First-principles data

We ran DFT-LDA on the (101̄1) facet of Ir₂Ni₃ (#166) (4.5 Å thick layer) and found that its WF is 4.9 eV. When the (001) facet of beryllium diphosphide (BeP₂) (#15) (3.7 Å thick layer) is calculated with WC, the WF is 4.1 eV. We ran rVV10 on the (101̄0) facet of U₂Co₃Si (#194) (13.1 Å thick layer) and found that its WF is 3.7 eV. When the (110) surface of Sc5IrNi4 (P4/mmm) (8.8 Å film) is calculated with r2SCAN meta-GGA, the WF is 3.7 eV.